Computed values

dehydrated a-SiO$_2$ surface carrying free OH groups (1.4 per nm²) alongside strained, exposed Si atoms, surface O atom (bonded to Si, and to Al of the adsorbate; 1.0 Å below the adsorbate-free surface's top heavy atom) beside reacted AlMe3 (split into C2H6Al (on O) and CH3 (on Si)), adsorption density 0.69 nm⁻² by PBEsol ΔSCF on r²SCAN+rVV10 geometries (remark: its lab check passed, but had no case like this; one small patch, and a learned potential made the glass; the surface is metastable, as it has a lower form; other products may be lower) -> core-level O 1s binding energy (from the vacuum level of the adsorbate-free surface, calibrated to one measured line) 536.62 eV, core-level O 1s binding-energy shift (relative to the substrate's own line) -1.56 eV
OH-terminated m-HfO$_2$(001) (7.6 bridging OH nm⁻²), surface O atom (bonded to 2 Hf, and to Hf of the adsorbate; 0.1 Å below the adsorbate-free surface's top heavy atom) beside reacted Hf(NMe2)4 (turned into C8H25HfN4 (with H from the slab, on Hf and O)), adsorption density 0.95 nm⁻² by HSE06 ΔSCF on r²SCAN+rVV10 geometries (remark: its lab check passed, but had no case like this; other products may be lower) -> core-level O 1s binding energy (from the vacuum level of the adsorbate-free surface, calibrated to one measured line) 535.10 eV, core-level O 1s binding-energy shift (relative to the substrate's own line) -0.21 eV
hydroxyl-terminated α-Al$_2$O$_3$(0001) at a bridging OH coverage of 15.3 nm⁻², O atom (in C2H6AlO3; bonded to C and O; accepting an H bond from O) of the adsorbed product of the step O-AlMe2* + O3 → O-AlMe(OOOMe)* (earlier: AlMe3 monomer binds at O-H and loses Me as CH4), adsorption density 0.73 nm⁻² by HSE06 ΔSCF on r²SCAN+rVV10 geometries (remark: its lab check passed, but had no case like this; the product may have lower forms; less sure, as electrons probably drifted into a level that the hole pulls down) -> core-level O 1s binding energy (from the vacuum level of the adsorbate-free surface, calibrated to one measured line) 537.67 eV, core-level O 1s binding-energy shift (relative to the substrate's own line) 3.51 eV